First-principles data

| Compound | Space group | Theory | Result |
|---|---|---|---|
| GeZrO3 | #221 | SevenNet-l3i5 (machine-learned potential) | longitudinal wave velocity of the polycrystalline aggregate 6.743 km s⁻¹; v_t (polycrystal) 3.310 km s⁻¹; Debye temperature from elastic constants 456.8 K |
| Al4AsPSb2 | Fmm2 | DFT (LDA) | calculated band gap 0.80 eV |